Computed values

With PBEsol ΔSCF on r²SCAN+rVV10 geometries, we obtain for a C atom (in C6H17HfN2O; bonded to 3 H and N; one of 2 alike) of the adsorbed product of the step O-Hf(NEtMe)3* + H2O → O-Hf(NEtMe)2(OH)* + HNEtMe (earlier: Hf(NEtMe)4 binds at O-H and loses NEtMe as HNEtMe) on hydroxylated (-111) face of monoclinic-phase HfO$_2$ bearing 2.3 terminal and 2.3 bridging OH groups per square nanometer (areal coverage of 0.76 per square nanometer) (remark: not checked against measurements; the product may have lower forms) a C 1s core-level shift (CLS) vs. C bonded to 3 H and N in gas-phase TEMAH, averaged over 4 such atoms of -0.05 eV.

Calculations on a C atom (in C8H21HfN2S; bonded to 3 H and C; one of 4 alike) of the adsorbed product of the step O-Hf(NEt2)3* + H2S → O-Hf(NEt2)2(SH)* + HNEt2 (earlier: Hf(NEt2)4 binds at O-H and loses NEt2 as HNEt2) on (101) face of alpha-cristobalite SiO$_2$ carrying 4.9 hydroxyls per square nanometre as single silanols (areal coverage of 0.61 per square nanometer) with PBEsol ΔSCF on r²SCAN+rVV10 geometries (remark: not checked against measurements; the product may have lower forms) yield a core-level C 1s binding-energy shift (relative to C bonded to 3 H and C in gaseous Hf(NEt2)4) of -0.12 eV.